cubic Cd₄Na₄AsP₃ (space group P4̄3m, No. 215) was studied in LC-ωPBE (remark: doubtful: it includes the strain energy of another functional's geometry), where its ΔH_mix relative to NaCdAs (F4̄3m) and NaCdP (F4̄3m) equals 2.501 meV/atom.